Computed values

o-HfO₂ (Pca2₁), Sc-Sc pair (ScHf–ScHf), in its lowest form at each charge / DFT (r2SCAN) (remark: the pair may not be bound; not checked against measurements) / ΔV_rel (q = -2, E_F = E_V) 2.4 Å³ / trace of the relaxation volume tensor for q = -2, E_F at the CBM -1.2 Å³ / rate of change of the formation energy with equibiaxial tensile strain in (001), charge -2, Fermi level at the top of the valence band -20 meV/% / formation energy change per unit tensile strain under [100] uniaxial stress, q = -2, E_F at the valence band maximum 36 meV/%